CdIn2Se2Te2 (C2), +1.5% uniaxial strain along [100] / SevenNet-l3i5 (machine-learned potential) / volume per atom 34 Å³/atom
Mn₂AuAl (No. 123) / PET-OMat-S (machine-learned potential) / volume per atom 15 Å³/atom
Fe3Co2Ni (Cmmm) / PET-OMat-S (machine-learned potential) / volume per atom 11 Å³/atom
MgCd₃Zn₂O₆ (No. 156) / MACE-MPA-0+D3(BJ) (machine-learned potential) / volume per atom 14 Å³/atom